* KCu2NbS4 (No. 40), carriers: both: HSE06 smallest HSE06 direct gap between the first and second conduction bands near the band edge (up to 5 eV) 0.01 eV, m_h* in the lightest direction (HSE06) 0.65 m0, HSE06 hole effective mass along the heaviest direction 3.03 m0, assured m*_DOS,h (HSE06) 1.41 m0, N_v*K* for holes (HSE06) 1.4, assured hole Fermi surface complexity factor (HSE06) 1.1
* Cu2SiSe3 (Cc), carriers: electrons: HSE06 smallest HSE06 direct gap between the first and second conduction bands near the band edge (up to 5 eV) 0.74 eV
* ullmannite-type IrSbSe, carriers: electrons: HSE06 smallest HSE06 direct gap between the first and second conduction bands near the band edge (up to 5 eV) 0.00 eV